Computed values

Task: estimate the PBEsol result for chlorine interstitial migration in CuAu-I ordered InGaAs$_{2}$ (P$\bar{4}$m2) (an ordered alloy, path: the lowest for long-range travel within one plane, charge +1) (remark: a rival form or path lies close; not checked against measurements).
Answer: migration volume (positive if pressure raises the barrier) -0.3 Å³, slope of the migration barrier with tensile biaxial strain in the (001) plane -49 meV/%, slope of the migration barrier with tensile strain under uniaxial stress along [100] of the tetragonal cell (minimum over orientations) -91 meV/% and slope of the migration barrier with tensile strain under uniaxial stress along [100] of the tetragonal cell (maximum over orientations) 46 meV/%

Task: estimate the r2SCAN+rVV10 result for the band of the O-H stretch of hydrogen-bonded OH bonded to Hf (one mode per cell) on amorphous HfO2 with 6.7 OH per nm² (1.2 nm² cell) (remark: such values missed their lab check in r2SCAN+rVV10; one small patch, and a learned potential made the glass).
Answer: harmonic wavenumber 3647 cm-1 and harmonic wavenumber with D in place of H 2656 cm-1

Q: What does r2SCAN+rVV10//rev-vdW-DF2 give for the dissociation of adsorbed CCHCHCHCHC into adsorbed CCHCHCCHC and H on Ru(10$\bar{1}$1) (remark: the same calculation in rev-vdW-DF2 missed its lab check)?
A: The activation barrier from the adsorbed reactant is 0.26 eV.

Task: estimate the r2SCAN ΔSCF on r2SCAN+rVV10 geometries result for an O atom (in C3H7O2Si; bonded to C and Si) of the adsorbed product of the step O-SiMe2(NMe2)* + HCOOH → O-SiMe2(O2CH)* + HNMe2 (earlier: SiMe2(NMe2)2 binds at O-H and loses NMe2 as HNMe2) on low-cristobalite SiO$_{2}$ (101) facet terminated by single silanols at 4.9/nm² (coverage 0.61 per nm²) (remark: its lab check passed, but had no case like this; the product may have lower forms).
Answer: core-level O 1s binding energy (from the vacuum level of the adsorbate-free surface, calibrated to one measured line) 539.57 eV, core-level O 1s binding-energy shift (relative to the substrate's own line) 1.59 eV, initial-state part of the O 1s shift (relative to the substrate's own line) 1.44 eV and final-state (screening) part of the O 1s shift (relative to the substrate's own line) 0.15 eV

Q: What does ωB97X-D3(BJ) give for gaseous Si(OSiH3)3(cyclo[CHCHCHCHCH])?
A: The dipole moment is 0.71 D.

Task: estimate the rev-vdW-DF2 result for atomic H on the stepped Mo(321) surface (1.8 H atoms/nm², most stable site).
Answer: height of H above the clean surface's top atoms 1.37 Å, distance from H to the nearest Mo 1.90 Å and Bader charge of H -0.44 e

Q: What does r2SCAN + Boltzmann transport with a constant mean free path give for V3PN (Cmcm) (r2SCAN structure, axes a < c < b) (remark: not checked against measurements)?
A: The transverse orbital magnetoresistance Δρ/ρ (averaged over three axes, with field times mean free path at 100 T nm) is 1.7 %, the transverse orbital magnetoresistance Δρ/ρ (averaged over three axes, with field times mean free path at 1000 T nm) is 44 %, the longitudinal orbital magnetoresistance Δρ/ρ (averaged over three axes, with field times mean free path at 100 T nm) is 0.55 % and the longitudinal orbital magnetoresistance Δρ/ρ (averaged over three axes, with field times mean free path at 1000 T nm) is 13 %.

Q: What does B2GP-PLYP-D3(BJ)//ωB97X-D3(BJ) give for the gas-phase dissociative ionization e⁻ + MoCpCl(CO)2 → MoCl(CO)2 + Cp⁺ + 2 e⁻ (remark: not checked against measurements; a ground state's spin is unsure)?
A: The thermochemical threshold energy at 0 K is 12.63 eV.

Q: What does r2SCAN+rVV10 give for H2O adsorbed on a full inhibitor layer of aniline (bound by aniline → C6H6N* + ½ H2; 5.4 per nm²) on bare Cu(111) (1.48 nm² cell) (remark: the reference surface relaxed to a lower form)?
A: The shortest distance from the molecule's O to the surface's Cu is 2.04 Å, the shortest distance from the molecule's O to the surface's H is 2.22 Å and the net Bader charge of the adsorbed molecule is 0.00 e.

Q: What does r2SCAN give for an In atom (bonded to 6 O; 3.75 Å from the defect) at interstitial H (charge +1; as a hydroxyl; nearest metals Ga at 2.4 Å, Zn at 2.8 Å, In at 2.8 Å, In at 3.4 Å and In at 3.5 Å) in amorphous In-Ga-Zn oxide (In:Ga:Zn = 2:3:1) (remark: not checked against measurements; a learned potential made the glass; without the cell's charged background, about 0.2 eV higher per unit of positive charge; with the core hole its sign may differ)?
A: The initial-state In 1s binding-energy shift (relative to its element's mean in the defect-free film) is 0.41 eV and the initial-state In 1s binding-energy shift (relative to the same atom without the defect) is 0.06 eV.

Task: estimate the r2SCAN result for an arsenic substitutional on oxygen in HfZrO$_{4}$ (P$\bar{1}$) (an ordered alloy, on the 2i site with 1 Hf + 2 Zr + 1 O neighbours at a mean 2.20 Å).
Answer: Bader charge of the As atom (defect charge +5) 1.67 e, Bader charge of the As atom (defect charge +3) 0.63 e, Bader charge of the As atom (defect charge +1) -0.35 e and Bader charge of the As atom (defect charge -1) -1.27 e

Task: estimate the r2SCAN result for a Ga atom (bonded to 4 O; 3.39 Å from the defect) at interstitial H (charge +1; as a hydroxyl; nearest metals Ga at 2.4 Å, Ga at 2.6 Å, Ga at 2.6 Å, Ga at 2.8 Å and Ga at 3.4 Å) in amorphous Ga-Zn oxide (Ga:Zn = 5:1) (remark: such values missed their lab check; a learned potential made the glass; includes a lasting rearrangement of the glass).
Answer: quadrupole coupling C_Q of ⁷¹Ga -10.6 MHz and field-gradient asymmetry η 0.75

Task: estimate the B2GP-PLYP-D3(BJ)//ωB97X-D3(BJ) result for the gas-phase dissociative electron attachment e⁻ + Mg(NH2)(OiPr) → Mg(NH2) + OiPr⁻ (remark: not checked against measurements).
Answer: thermochemical threshold energy at 0 K 2.41 eV

Q: What does r2SCAN give for an O atom (neighbours Zn at 2.00 Å (which has 4 O), In at 2.05 Å (5 O), In at 2.14 Å (5 O), Zn at 2.18 Å (4 O)) in underdense amorphous InGaZnO$_{4}$ of density 5.24 g/cm³ (defect-free, quenched sample 8) (remark: not checked against measurements; a learned potential made the glass)?
A: The initial-state O 1s binding-energy shift (relative to its element's mean in the defect-free film) is -0.07 eV.

Task: estimate the RPBE result for Ag (Fm$\bar{3}$m) (in shear on (001) along [100], other stresses relaxed).
Answer: true shear stress (at 14% shear strain) 2.08 GPa

Task: estimate the PBEsol on r2SCAN geometries result for Ru solute in ZrB$_{2}$ (P6/mmm) (rich limits set by the pure elements or spontaneous vacancies, ignoring other compounds) (remark: the same calculation in r2SCAN missed its lab check; may not be converged with the cell's size; this route is in doubt).
Answer: equilibrium activation energy of diffusion by Zr vacancies, from its most stable site (Zr-rich) 10.57 eV and equilibrium activation energy of diffusion by Zr vacancies, from its most stable site (B-rich) 7.08 eV

Task: estimate the r2SCAN result for vacancy-mediated migration of ruthenium in HfN (Fm$\bar{3}$m) (on N's site, paired with a vacancy of N) (remark: not checked against measurements).
Answer: solute-vacancy binding energy (positive if they attract) 0.04 eV

Q: What does transition-state theory on rev-vdW-DF2//r2SCAN+rVV10 give for HfCl4 adsorbed on model ruthenium native oxide, disordered RuO$_{2}$ on Ru(0001), OH density 3.8 per nm² (1.57 nm² cell, gas at 10 Pa) (remark: not checked against measurements; includes a change of the surface's moments; its electronic state is in doubt; one patch of a glass that a learned potential made)?
A: The log10 of the equilibrium fractional coverage by the intact molecule, ignoring reactions (250 °C) is 0.0.

Q: What does HSE06 on r2SCAN geometries give for a Ga atom (bonded to 4 O at 1.83 to 1.89 Å) (the 3rd highest in coupling of 3 such) in amorphous In-Ga-Zn oxide (In:Ga:Zn = 2:1:1) (defect-free, quenched sample 6) (remark: such values missed their lab check; a learned potential made the glass)?
A: The quadrupole coupling C_Q of ⁷¹Ga is 10.1 MHz.

Q: What does r2SCAN give for a boron–tellurium defect pair (B$_{\mathrm{Si}}$–Te$_{\mathrm{Si}}$) in Si (charge +1) (remark: such values missed their lab check; one k-point can split like atoms by about 0.3 eV; the frozen core may make Si's shifts 10 to 20% too large)?
A: The initial-state Si 2p binding-energy shift from the perfect crystal (mean over 3 atoms 5.1 Å from the defect's centre) is 0.41 eV.

Task: estimate the HISS result for a Si dangling bond (three O back bonds) near the SiO$_{2}$/Si(110) interface (model 2) (3.5 Å into the amorphous SiO2 from interface 1) (remark: one site in one model; one charge is only metastable; the same calculation in HSE06 missed its lab check).
Answer: transition level above valence band of Si (0/-1) 2.38 eV

Q: What does r2SCAN+rVV10 give for an O vacancy with added N near the interface of amorphous HfO2 on monolayer WSe2 (2.0 Å into the amorphous HfO2 from interface 1) (remark: one site in one model; shallow levels aren't counted)?
A: The stable charge across the gap of monolayer WSe2 is -1 e.

Q: What does ωB97M-V//PBE0-D3(BJ) give for the gas-phase reaction ZrCl3(OiPr) → ZrHCl3 + Me2CO (remark: not checked against measurements)?
A: The reaction enthalpy at 298 K is 255.6 kJ/mol, the Gibbs energy of reaction at 298 K and 1 bar is 207 kJ/mol, the Gibbs energy of reaction at 500 K and 1 bar is 173 kJ/mol and the Gibbs energy of reaction at 700 K and 1 bar is 138 kJ/mol.

Q: What does optB88-vdW//PBE0-D3(BJ) give for the gas-phase reaction Al(CH3O)Cl2 → AlCl2 + CH3O (remark: not checked against measurements)?
A: The reaction enthalpy at 298 K is 438.9 kJ/mol.

Task: estimate the r2SCAN result for the laterally shifted antiphase boundary on (110) in GaN (F$\bar{4}$3m) (repeated every 30 Å) (remark: not checked against measurements).
Answer: calculated band gap narrowing 0.145 eV, valence band edge relative to the perfect crystal's 0.145 eV and conduction band edge relative to the perfect crystal's 0.000 eV

Q: What does r2SCAN+rVV10 give for one Mn atom on a free-standing 1H-WS$_{2}$ sheet missing one complete WS_6 trigonal prism (remark: not checked against measurements; the empty opening is metastable; the atom falls into the opening, which then holds it; leaving the opening costs more)?
A: The barrier to pass through the sheet from where it lands is 0.00 eV.

Task: estimate the PBEsol ΔSCF on r2SCAN+rVV10 geometries result for a Cl atom (in Cl2P; bonded to P; one of 2 alike) of reacted PCl3 (split into Cl2P (on O) and HCl (with H from the slab, with no bond to the surface)) on a-Al$_{2}$O$_{3}$ (7.2 OH/nm²) (coverage 0.90 per nm²) (remark: its lab check passed, but had no case like this; one small patch, and a learned potential made the glass; the surface is metastable, as it has a lower form; other products may be lower).
Answer: core-level Cl 2p3/2 binding energy (from the vacuum level of the adsorbate-free surface, calibrated to one measured line) 204.32 eV

Task: estimate the scalar-relativistic MP2 result for the isolated neutral Cs–Hf diatomic system (lowest electronic state found, relative to the separate atoms) (remark: not checked against measurements).
Answer: interaction energy (0.4 Å apart) 8459.9 eV, interaction energy (0.8 Å apart) 773.6 eV, interaction energy (0.9 Å apart) 482.3 eV, interaction energy (1 Å apart) 312.1 eV and interaction energy (1.1 Å apart) 205.9 eV

Task: estimate the r2SCAN+rVV10//rev-vdW-DF2 result for PF$_{2}$(ads) → PF(ads) + F(ads) on IrAl(110) with mixed Al/Ir termination (remark: the same calculation in rev-vdW-DF2 missed its lab check; the saddle has no imaginary mode on a rigid slab; an earlier saddle may be higher).
Answer: activation barrier from the adsorbed reactant 0.53 eV

Task: estimate the HSE06 on r2SCAN+rVV10 geometries result for tetragonal (P42/nmc) Hf0.5Zr0.5O2 with Ti on 6.25% of the cation sites (clamped to the polar phase's (111) plane at +2% biaxial strain, in its own lowest orientation, one quasi-random Hf15Zr15Ti2O64 cell) (remark: the same calculation in r2SCAN+rVV10 missed its lab check; the tetragonal cell is distorted, and is tetragonal only on average).
Answer: energy relative to the polar Pca21 film 17.4 meV per formula unit

Q: What does r2SCAN ΔSCF give for an O atom (neighbours Zn at 1.93 Å (which has 4 O), Zn at 1.96 Å (4 O), Zn at 1.98 Å (3 O), Zn at 2.01 Å (4 O); 2.6 Å from the defect) at an O vacancy holding one H (charge +1; as H on metal; the missing O was bonded to 1 In and 3 Zn; nearest metals Zn at 1.7 Å, Zn at 1.9 Å, In at 2.2 Å, Zn at 2.5 Å and Ga at 3.6 Å) in amorphous indium gallium zinc oxide with an atomic ratio of In:Ga:Zn = 1:1:4 (remark: not checked against measurements; a learned potential made the glass; without the cell's charged background, about 0.2 eV higher per unit of positive charge)?
A: The core-level O 1s binding-energy shift (relative to its element's mean in the defect-free film) is 0.12 eV.

Q: What does PBEsol + harmonic transition-state theory on rescaled r2SCAN geometries and vibrations give for nitrogen interstitial migration in Nb (Im$\bar{3}$m) (remark: the same calculation in r2SCAN missed its lab check on diffusivities)?
A: The log10 of the diffusivity in m²/s (100 °C) is -26.7, the log10 of the diffusivity in m²/s (400 °C) is -17.8, the log10 of the diffusivity in m²/s (800 °C) is -13.6, the activation energy of diffusion (Arrhenius slope at 400 °C) is 1.49 eV and the log10 of the diffusion prefactor D0 in m²/s (400 °C) is -6.6.